BeZr6Cl12 [R-3] / r²SCAN / shear modulus: 16 GPa / Young's modulus: 39 GPa
Ti4V2O13 [C2/c] / r2SCAN+rVV10 / shear modulus: 96 GPa / Young's modulus: 244 GPa
Au3InO6 [C2/m] / r²SCAN / shear modulus: 41 GPa / Young's modulus: 110 GPa
Mg3B2 [R-3m] / r2SCAN+rVV10 / shear modulus: 55 GPa / Young's modulus: 134 GPa
Sc2MoC2N [P6_3/mmc] / r²SCAN / shear modulus: 119 GPa / Young's modulus: 307 GPa
Hf3C2Te [P63/mmc] / r2SCAN+rVV10 / shear modulus: 123 GPa / Young's modulus: 301 GPa
Ba3C6NF2 [R3m] / r²SCAN / shear modulus: 45 GPa / Young's modulus: 115 GPa
Cs4Si4Te3Se7 [Cc] / r2SCAN+rVV10 / shear modulus: 6 GPa / Young's modulus: 15 GPa
Sc4Ga4Ti7GeNb4Sb4O48 [Cm] / r²SCAN / shear modulus: 102 GPa / Young's modulus: 262 GPa
Cd4SbPI2 [Pc] / r2SCAN+rVV10 / shear modulus: 9 GPa / Young's modulus: 24 GPa
SnGeBr8 [F-43m] / r2SCAN+rVV10 / shear modulus: 4 GPa / Young's modulus: 10 GPa
TiNb4O5 [P4/mmm] / GGA-PBEsol / shear modulus: 156 GPa / Young's modulus: 389 GPa
SrCu2O2 [I4_1/amd] / r2SCAN+U / shear modulus: 30 GPa / Young's modulus: 82 GPa
InGeS [P-3m1] / r2SCAN+rVV10 / shear modulus: 23 GPa / Young's modulus: 58 GPa
Sn11GeSe24 [P-3m1] / r²SCAN / shear modulus: 24 GPa / Young's modulus: 59 GPa
BaMg3AgIn [P-6m2] / r²SCAN / shear modulus: 19 GPa / Young's modulus: 49 GPa
NiPd3O4 [Pnnm] / r2SCAN+U / shear modulus: 43 GPa / Young's modulus: 120 GPa
Cu3PS4 [I-42m] / r²SCAN / shear modulus: 37 GPa / Young's modulus: 99 GPa
HgGe3Si4As2 [C2] / r2SCAN+rVV10 / shear modulus: 50 GPa / Young's modulus: 123 GPa
TiMoSi4 [P4/mmm] / GGA-PBEsol / shear modulus: 132 GPa / Young's modulus: 318 GPa
ZnBeTe2 [Pca2_1] / r²SCAN / shear modulus: 33 GPa / Young's modulus: 81 GPa
MgZn7O8 [Cm] / r²SCAN / shear modulus: 43 GPa / Young's modulus: 117 GPa
Be3SiS5 [C2221] / r2SCAN+rVV10 / shear modulus: 56 GPa / Young's modulus: 136 GPa
Sr4Ga10Sn13 [I-43m] / GGA-PBEsol / shear modulus: 7 GPa / Young's modulus: 19 GPa
LaTiN2 [Pnma] / r²SCAN / shear modulus: 96 GPa / Young's modulus: 241 GPa
NaCaBiN2 [Pmmm] / r²SCAN / shear modulus: 17 GPa / Young's modulus: 42 GPa
Cs2Tl2PdSn2Te9 [Fmmm] / r2SCAN+rVV10 / shear modulus: 14 GPa / Young's modulus: 34 GPa
K2SrHgSb2 [Pmc21] / r2SCAN+rVV10 / shear modulus: 16 GPa / Young's modulus: 40 GPa
CsBa2I5 [P21/c] / r2SCAN+rVV10 / shear modulus: 9 GPa / Young's modulus: 22 GPa
NaPb2Mg2V3O12 [I4_1/acd] / r2SCAN+U / shear modulus: 48 GPa / Young's modulus: 124 GPa
alpha-RuP4 [P21/c] / r²SCAN / shear modulus: 115 GPa / Young's modulus: 277 GPa
Re2C [P6_3/mmc] / r²SCAN / shear modulus: 282 GPa / Young's modulus: 693 GPa